| compound | space group | system | functional | remark | axial hyperfine parameter b of ⁹¹Zr (defined by A∥ = a + 2b) [MHz] |
|---|---|---|---|---|---|
| monoclinic zirconium oxide | - | Ca_Zr, charge -1, spin 1/2, about C1 symmetry, nucleus: Zr with 7 O at 2.05 to 2.26 Å, 4.77 Å from the atom with the most spin | HSE06 | this charge is never the stable one; the isotropic part lacks core polarization | -0.87 |
| hafnium zirconate (HfZrO4) | Pc | Y_Zr, polar orthorhombic phase, Hf and Zr in alternate (001) planes, charge +1, spin 1, about C1 symmetry, nucleus: Zr with 7 O at 2.08 to 2.19 Å, 2.13 Å from the atom with the most spin | r2SCAN on HSE06 geometries | a lower, rearranged state exists; the isotropic part lacks core polarization; in a test radical the isotropic part was over 25% off the all-electron value | -0.34 |
| monoclinic HfO2 | P21/c | S on O's site next to Zr on Hf's site, charge +1, spin 1/2, on the O site with 3 Hf at a mean 2.08 Å, about C1 symmetry, nucleus: Zr with 6 O at 2.04 to 2.23 Å and 1 S at 2.89 Å, part of the defect, 2.89 Å from the atom with the most spin | HSE06 | this charge is never the stable one; the isotropic part lacks core polarization | -2.98 |
| α-quartz silicon dioxide | P3_221 | N_O–Zr_Si, charge +2, spin 1/2, about C1 symmetry, nucleus: Zr with 6 O at 1.87 to 2.89 Å and 1 N at 2.17 Å, part of the defect, 2.17 Å from the atom with the most spin | DD-PBE0 on HSE06 geometries | the isotropic part lacks core polarization | -1.94 |
| zircon (ZrSiO4) | - | La_Zr–La_Zr, charge +2, spin 2, about C2 symmetry, nucleus: Zr with 8 O at 2.05 to 2.30 Å, 2.11 Å from the atom with the most spin, mean of 2 alike | r2SCAN on HSE06 geometries | the defect's images may have set the spin's place; the isotropic part lacks core polarization; in a test radical the isotropic part was over 25% off the all-electron value | 0.12 |